At the PBEsol level, RbMgNaTe2 (I-4m2) (remark: without LO-TO splitting) shows a highest-frequency Γ mode without LO–TO splitting of 243 cm-1. According to HSE06, Pd2Cu2Sn (C2/m) (+3% biaxial strain in the (001) plane) has an electronic density of states near the Fermi level (within about 0.2 eV) of 0.295 states/eV per atom. At the PET-OMat-S (machine-learned potential) level, PtRbCsH<sub>4</sub> (I-4m2, No. 119) shows a C<sub>44</sub> of 5.12 GPa, a Hill-averaged Poisson ratio of 0.294, a polycrystalline P-wave velocity of 2.185 km s⁻¹, a v<sub>t</sub> (polycrystal) of 1.179 km s⁻¹ and a θ<sub>D</sub>^el of 137.2 K. At the r2SCAN level, Ag<sub>2</sub>BaGeS<sub>3</sub>Se (P2<sub>1</sub>, No. 4) ((100) biaxial strain, ε = -2%) shows an average volume per atom of 24.4 Å³/atom. At the PET-MAD-S 1.6+D3(BJ) (machine-learned potential) level, Te<sub>2</sub>As<sub>2</sub>Se (R-3m, No. 166) shows a C<sub>44</sub> of 16.32 GPa and a Hill-averaged Poisson ratio of 0.249. At the r2SCAN+D4 level, SOI<sub>2</sub> (P2<sub>1</sub>/m, No. 11) (lattice fixed to that of SOBr<sub>2</sub>) (remark: doubtful) shows a reciprocal of the direction-averaged inverse hole effective mass of 0.424 m_0. At the r2SCAN level, Al<sub>4</sub>Cu<sub>2</sub>MoNb (C222, No. 21) shows an electronic density of states near the Fermi level (within about 0.4 eV) of 0.576 states/eV per atom and a total-energy difference E − E(ordered P-4m2) of -3.246 meV atom⁻¹. At the PET-OMat-S (machine-learned potential) level, AlCuAg<sub>2</sub>Sc<sub>4</sub> (R-3m, No. 166) (remark: without LO-TO splitting) shows a highest-frequency Γ mode without LO–TO splitting of 273 cm-1. At the MS-B86bl level, Zr<sub>6</sub>CBi (R-3, No. 148) (lattice fixed to that of Zr<sub>6</sub>CSb) shows a theoretical energy band gap of 0.00 eV. At the r2SCAN level, NbZn2Tl (P4/mmm) shows a C<sub>13</sub> of 75.12 GPa, a C<sub>33</sub> of 191.2 GPa, a C<sub>44</sub> of 67.50 GPa, a Hill-averaged Poisson ratio of 0.270, a polycrystalline P-wave velocity of 4.502 km s⁻¹ and a v<sub>t</sub> (polycrystal) of 2.528 km s⁻¹. According to PBEsol, Sn<sub>6</sub>Cu<sub>5</sub>Au (C2/m, No. 12) (shear strain of +2.25% between the [001] and [010] directions) (remark: doubtful) has an E<sub>strain</sub> of 0.712 meV atom⁻¹. At the LDA level, C3Si (Pmma) (+4.5% biaxial strain in the (001) plane, other dimensions held) shows an E<sub>strain</sub> of 64.24 meV atom⁻¹ and an average in-plane stress (tensile positive) of 26.27 GPa. At the HLE17 level, a sheet of InCl3 (on the lattice of InBr3) (remark: doubtful) shows a reciprocal of the direction-averaged inverse hole effective mass of 7.776 m_0. At the r2SCAN level, Sc4Co2PdZn (R-3m) (spins alternating (0001) planes) (remark: doubtful: it includes the strain energy of another functional's geometry) shows a ΔE vs. the FM-initialized calculation of 90.24 meV per Co atom. According to HSE06, AuMn<sub>3</sub>N (P-4m2, No. 115) has a net magnetic moment μ of 0.00 Bohr magnetons per atom. At the N12-SX level, a sheet of In<sub>2</sub>Si<sub>2</sub>P<sub>3</sub>Br<sub>3</sub> shows a theoretical lowest direct bandgap of 2.531 eV.